First-principles data

fluorinated monoclinic HfO2(-111), with 18.3 F per nm², surface Hf atom (bonded to 3 O, 4 F and H; 2.2 Å below the adsorbate-free surface's top heavy atom) beside intact adsorbed trisilylamine, coverage 0.76 per nm²; r²SCAN on r²SCAN+rVV10 geometries (remark: the surface is metastable, as it has a lower form; a bond of the surface opens; less sure, as electrons probably drifted into a level that the hole pulls down); final-state Bader charge of Hf, including the core-hole charge: 2.79 e